Compound & Space group & Case & Method & Remark & Mean electron effective mass [m_e] \\
\hline
PbCdI4 & R-3m & - & r²SCAN+rVV10 & - & 0.45 \\
HgPb3STe3 & Pmm2, #25 & - & PBEsol & doubtful: the gap is so narrow that the bands may be inverted & 0.15 \\
Mg2SO4 & P2/c, #13 & - & PBEsol & doubtful & 0.39 \\
Li2BaMgP2O8 & P-3, #147 & - & PBE & - & 0.49 \\
Ba2PSbO6 & Fm-3m, #225 & - & r2SCAN & - & 0.39 \\
LaAs3O8 & Cm, #8 & - & PBEsol & - & 1.35 \\
Cd3Zn3SSe5 & P3m1 & - & PBEsol & - & 0.08 \\
Ti2N2O & Cmc21 & +2% uniaxial strain along [100] & LDA+U & doubtful: the k-points may have missed a band edge, or a crossing of bands & 0.93 \\
NaTaSO2 & P4/mmm, #123 & +2% biaxial strain in the (110) plane & LDA & - & 0.28 \\
Cs2LiInCl6 & P4/mmm, #123 & - & PBEsol & - & 0.60 \\
InGaScAlO6 & R3, #146 & +3% uniaxial strain along [0001], other dimensions held & PBE & - & 0.33 \\
CdHgZn3S5 & R3m, #160 & -0.75% biaxial strain in the (11-20) plane & PBEsol & - & 0.12 \\